ZrN (Immm) | DFT-LDA | density of states within about 0.4 eV of the Fermi energy: 0.336 states/eV per atom
TaTe4 (P4/mcc), (110) surface, 18.4 Å film | GGA-PBEsol | surface formation energy: 0.30 J m-2
AlGa2PSb2 (P3m1), neutral Sb-site vacancy (V_Sb) (next to 4 Ga), 24-atom host supercell | GGA-PBE | mean outward relaxation of the nearest neighbours around the defect: -0.206 Å | max. displacement of host atoms: 0.412 Å
nevskite (BiSe), neutral H at an interstitial site (H_i), Bi-rich limit, 36-atom supercell | PBE+D3(BJ) | formation energy E_f: 1.02 eV
akimotoite (MgSiO3) (R-3), (10-11) slab, film 15.6 angstroms in thickness | DFT-LDA | conduction band minimum below the vacuum level: 2.36 eV
BAs (P-6m2), 2D sheet, 2 monolayers | r²SCAN (remark: doubtful) | conduction band minimum below the vacuum level: 4.40 eV
ScYN2 (Pmmn) | DFT-LDA | volume per atom: 12.5 Å³ per atom
α-Ta2C (P-3m1) | GGA-PBEsol | density of states within about 0.2 eV of the Fermi energy: 0.232 states/eV per atom | average Fermi velocity: 4.399 10⁵ m/s
zinc-blende Si0.5Ge0.5, neutral Ge-on-Si antisite (Ge_Si), 32-atom host supercell | GGA-PBEsol | mean outward relaxation of the nearest neighbours around the defect: 0.040 Å | max. displacement of host atoms: 0.040 Å
TiZr2Pb2BaO9 (P3m1) | MACE-MPA-0+D3(BJ) (machine-learned potential) (remark: doubtful: the cell and its end members may not have kept one structure) | mixing energy relative to Pb3Zr2TiO9 and Ba3Zr2TiO9 in the P3m1 structure: 6.273 meV per atom
Mg3H2Cl4, slab cut parallel to the (100) plane, slab thickness of about 7 Å, indexed in the ordered cell, Cl atoms nearest the surface replaced with F | GGA-PBE | VBM depth below vacuum: 6.69 eV
Nb2TaTiC4 (P4mm), vanadium substitutional on Nb (site 2 of 2), 1/8 substitution | r²SCAN | lattice parameter a: 3.131 Å | c-axis lattice parameter: 8.841 Å | mean dopant–neighbour distance over the 6 closest atoms: 2.179 Å | ΔV_atom/V_atom: -1.177 %
MnMgGe (100) surface (P4/nmm), film 9.7 angstroms in thickness | vdW-DF-C09 | magnetization M: 0.80 μB/atom
zinc-blende AlAs (110) surface, film 16.1 angstroms in thickness | HSE | conduction band minimum below the vacuum level: 4.14 eV [observed: AlAs (zincblende, F-43m): electron affinity = 3.5 eV (298 K)]
Sn2CdTe3 (P-3m1), neutral Sn-on-Cd antisite (Sn_Cd), 24-atom supercell, referenced to the pure elements | r²SCAN (remark: doubtful) | formation energy E_f: 0.23 eV
K3NaTe2O6 (P-3) | r2SCAN+D3(BJ) | volume per atom: 17.7 Å³ per atom